| formula | space group | system | method | E − E(P63mc, form 1) [meV atom⁻¹] |
|---|---|---|---|---|
| wurtzite ZnS | P63mc | started as wurtzite | Stillinger-Weber (force field) | -0.01 |
| 6H-silicon carbide | P6₃mc | relaxed from P63mc polymorph 2 | PET-OMat-S (machine-learned potential) | 0.69 |